Calculated properties

## monoclinic hafnium(IV) oxide [No. 14], Hᵢ–Nb_Hf pair, charge -1, spin 1/2, about C1 symmetry, nucleus: O with 3 Hf at 2.08 to 2.22 Å, 1 H at 2.14 Å and 1 Nb at 2.18 Å, 2.18 Å from the atom with the most spin
DD-PBE0 on HSE06 geometries results
Fermi contact hyperfine coupling a_iso of ¹⁷O: 3.71 MHz
¹⁷O anisotropic HFCC A_aniso (A∥ = A_iso + 2A_aniso): -3.00 MHz
¹⁷O quadrupolar coupling constant CQ: -1.42 MHz
spin density integrated over the atom's Voronoi cell: 0.026 electrons

## tetragonal strontium titanium trioxide [No. 140], Pt_Ti, charge -1, spin 1/2, about C1 symmetry, nucleus: O with 1 Ti at 1.92 Å, 1 Pt at 2.00 Å and 4 Sr at 2.62 to 2.90 Å, 2.0 Å from the atom with the most spin
DD-PBE0 on HSE06 geometries results
remark: some of the distortion may be the host's own
Fermi contact hyperfine coupling a_iso of ¹⁷O: -12.1 MHz
¹⁷O anisotropic HFCC A_aniso (A∥ = A_iso + 2A_aniso): -1.84 MHz
¹⁷O quadrupolar coupling constant CQ: -5.98 MHz
spin density integrated over the atom's Voronoi cell: 0.010 electrons

## monoclinic zirconium(IV) oxide, Ru_Zr, charge -1, spin 1/2, about C1 symmetry, nucleus: O with 1 Ru at 1.99 Å and 2 Zr at 2.02 to 2.14 Å, 1.99 Å from the atom with the most spin
r2SCAN on HSE06 geometries results
remark: in a test radical the isotropic part was over 25% off the all-electron value
Fermi contact hyperfine coupling a_iso of ¹⁷O: -3.13 MHz
¹⁷O anisotropic HFCC A_aniso (A∥ = A_iso + 2A_aniso): -6.48 MHz

## sapphire (aluminum(III) oxide), Coᵢ, charge +2, spin 3/2, about Ci symmetry, nucleus: O with 4 Al at 1.90 to 2.08 Å and 1 Co at 1.99 Å, 1.99 Å from the atom with the most spin, mean of 4 alike
PBEsol on HSE06 geometries results
Fermi contact hyperfine coupling a_iso of ¹⁷O: -14.7 MHz
¹⁷O anisotropic HFCC A_aniso (A∥ = A_iso + 2A_aniso): -4.44 MHz
¹⁷O quadrupolar coupling constant CQ: 1.78 MHz
spin density integrated over the atom's Voronoi cell: 0.086 electrons

## cubic yttrium sesquioxide [No. 206], Co_Y, charge -2, spin 1, on the Y site with 6 O at a mean 2.28 Å, about C1 symmetry, nucleus: O with 3 Y at 2.16 to 2.23 Å, 2.86 Å from the atom with the most spin
r2SCAN on HSE06 geometries results
remark: in a test radical the isotropic part was over 25% off the all-electron value
Fermi contact hyperfine coupling a_iso of ¹⁷O: -5.22 MHz
¹⁷O anisotropic HFCC A_aniso (A∥ = A_iso + 2A_aniso): -1.79 MHz

## HfZrO4 [Pc], Si on Hf's site next to a vacancy of O, polar orthorhombic phase, Hf and Zr in alternate (001) planes, charge +1, spin 1/2, on the O site with 2 Hf and 2 Zr at a mean 2.19 Å, about C1 symmetry, nucleus: O with 2 Zr at 2.05 to 2.10 Å and 1 Hf at 2.14 Å, 5.09 Å from the atom with the most spin
r2SCAN on HSE06 geometries results
remark: this charge is never the stable one; in a test radical the isotropic part was over 25% off the all-electron value
Fermi contact hyperfine coupling a_iso of ¹⁷O: -9.60 MHz
¹⁷O anisotropic HFCC A_aniso (A∥ = A_iso + 2A_aniso): -2.15 MHz

## B1 magnesium monoxide, B_Mg–B_Mg pair, charge +1, spin 1/2, about C2 symmetry, nucleus: O with 6 Mg at 2.01 to 2.13 Å, 4.05 Å from the atom with the most spin, mean of 2 alike
DD-PBE0 on HSE06 geometries results
remark: this charge is never the stable one
Fermi contact hyperfine coupling a_iso of ¹⁷O: -1.12 MHz
¹⁷O anisotropic HFCC A_aniso (A∥ = A_iso + 2A_aniso): -0.32 MHz
¹⁷O quadrupolar coupling constant CQ: -0.27 MHz
spin density integrated over the atom's Voronoi cell: 0.002 electrons

## low quartz (silicon(IV) oxide), S_O–Al_Si pair, charge +2, spin 1/2, about C1 symmetry, nucleus: O with 1 S at 1.58 Å and 1 Si at 1.74 Å, 1.58 Å from the atom with the most spin
PBEsol on HSE06 geometries results
Fermi contact hyperfine coupling a_iso of ¹⁷O: -9.61 MHz
¹⁷O anisotropic HFCC A_aniso (A∥ = A_iso + 2A_aniso): -30.1 MHz
¹⁷O quadrupolar coupling constant CQ: -9.18 MHz
spin density integrated over the atom's Voronoi cell: 0.173 electrons

## rutile germanium(IV) oxide [No. 136], Ni_Ge, charge -2, spin 1, about D2h symmetry, nucleus: O with 2 Ge at 1.81 Å and 1 Ni at 1.99 Å, 1.99 Å from the atom with the most spin, mean of 4 alike
PBEsol on HSE06 geometries results
Fermi contact hyperfine coupling a_iso of ¹⁷O: -28.3 MHz
¹⁷O anisotropic HFCC A_aniso (A∥ = A_iso + 2A_aniso): -5.94 MHz
spin density integrated over the atom's Voronoi cell: 0.063 electrons

## HfSiO4 [I41/amd], B on Si's site next to Si on Hf's site, charge -2, spin 1/2, about Cs symmetry, nucleus: O with 1 Si at 1.63 Å and 2 Hf at 2.08 to 2.34 Å, 4.71 Å from the atom with the most spin
r2SCAN on HSE06 geometries results
remark: in a test radical the isotropic part was over 25% off the all-electron value
Fermi contact hyperfine coupling a_iso of ¹⁷O: -9.52 MHz
¹⁷O anisotropic HFCC A_aniso (A∥ = A_iso + 2A_aniso): -1.07 MHz

## zincblende gallium monophosphide [No. 216], Hᵢ–O_P pair, charge +1, spin 1/2, about Cs symmetry, nucleus: O with 1 H at 0.99 Å and 2 Ga at 2.03 to 2.04 Å, part of the defect, 3.17 Å from the atom with the most spin
DD-PBE0 on HSE06 geometries results
remark: this charge is never the stable one
Fermi contact hyperfine coupling a_iso of ¹⁷O: -122 MHz
¹⁷O anisotropic HFCC A_aniso (A∥ = A_iso + 2A_aniso): -10.5 MHz
¹⁷O quadrupolar coupling constant CQ: 5.74 MHz
spin density integrated over the atom's Voronoi cell: 0.069 electrons

## monoclinic gallium sesquioxide, V_O–Li_Ga pair, charge -1, spin 1/2, on the O site with 3 Ga at a mean 1.91 Å and the Ga site with 6 O at a mean 2.00 Å, about C1 symmetry, nucleus: O with 3 Ga at 1.85 to 1.94 Å, 1.85 Å from the atom with the most spin
PBEsol on HSE06 geometries results
remark: this charge is never the stable one
Fermi contact hyperfine coupling a_iso of ¹⁷O: -42.5 MHz
¹⁷O anisotropic HFCC A_aniso (A∥ = A_iso + 2A_aniso): -9.83 MHz
¹⁷O quadrupolar coupling constant CQ: 6.66 MHz
spin density integrated over the atom's Voronoi cell: 0.062 electrons

## hexagonal lanthanum sesquioxide, Si_La–Ge_La pair, charge +1, spin 1/2, about C1 symmetry, nucleus: O with 5 La at 2.42 to 2.81 Å, 3.3 Å from the atom with the most spin, mean of 2 alike
hybrid DFT (HSE06) results
remark: this charge is never the stable one
Fermi contact hyperfine coupling a_iso of ¹⁷O: -10.8 MHz
¹⁷O anisotropic HFCC A_aniso (A∥ = A_iso + 2A_aniso): -3.97 MHz
¹⁷O quadrupolar coupling constant CQ: 1.23 MHz
η_EFG: 0.14
spin density integrated over the atom's Voronoi cell: 0.032 electrons
Ns↑ − Ns↓ in the atom's PAW sphere: 0.001 electrons

## indium gallium zinc oxide (InGaZnO₄) [No. 10], Zn_Ga–W_In pair, Ga and Zn ordered in rows, charge +1, spin 1/2, on the In site with 6 O at a mean 2.19 Å, about C1 symmetry, nucleus: O with 1 W at 2.03 Å, 1 Zn at 2.04 Å and 2 In at 2.21 to 2.24 Å, 2.03 Å from the atom with the most spin
DD-PBE0 on HSE06 geometries results
Fermi contact hyperfine coupling a_iso of ¹⁷O: -2.51 MHz
¹⁷O anisotropic HFCC A_aniso (A∥ = A_iso + 2A_aniso): -4.96 MHz
¹⁷O quadrupolar coupling constant CQ: -1.09 MHz
spin density integrated over the atom's Voronoi cell: 0.042 electrons

## rutile SnO2 [P42/mnm], Pt on Sn's site, charge +1, spin 1/2, about D2h symmetry, nucleus: O with 1 Pt at 2.00 Å and 2 Sn at 2.08 to 2.11 Å, 2.0 Å from the atom with the most spin, mean of 4 alike
r2SCAN on HSE06 geometries results
remark: in a test radical the isotropic part was over 25% off the all-electron value
Fermi contact hyperfine coupling a_iso of ¹⁷O: -4.87 MHz
¹⁷O anisotropic HFCC A_aniso (A∥ = A_iso + 2A_aniso): -7.05 MHz

## anatase titanium(IV) oxide [No. 141], Cr_Ti, charge 0, spin 1, about C2v symmetry, nucleus: O with 2 Ti at 1.90 to 1.96 Å and 1 Cr at 1.95 Å, 1.95 Å from the atom with the most spin, mean of 2 alike
PBEsol on HSE06 geometries results
Fermi contact hyperfine coupling a_iso of ¹⁷O: 2.43 MHz
¹⁷O anisotropic HFCC A_aniso (A∥ = A_iso + 2A_aniso): 1.62 MHz
¹⁷O quadrupolar coupling constant CQ: -2.27 MHz
spin density integrated over the atom's Voronoi cell: 0.031 electrons

## bixbyite diindium trioxide [No. 206], N_O–Al_In pair, charge 0, spin 1/2, on the In site with 6 O at a mean 2.18 Å, about C1 symmetry, nucleus: O with 1 Al at 2.01 Å and 3 In at 2.21 to 2.26 Å, 2.68 Å from the atom with the most spin
r2SCAN on HSE06 geometries results
remark: in a test radical the isotropic part was over 25% off the all-electron value
Fermi contact hyperfine coupling a_iso of ¹⁷O: -22.4 MHz
¹⁷O anisotropic HFCC A_aniso (A∥ = A_iso + 2A_aniso): -11.9 MHz